{"compound": "palladium diphosphide", "space_group": "Pa-3", "method": "rSCAN", "V/N [Å³/atom]": 16}
{"compound": "Cu2Ni3Sn2", "space_group": "Cm", "method": "DFT (PBEsol)", "V/N [Å³/atom]": 15}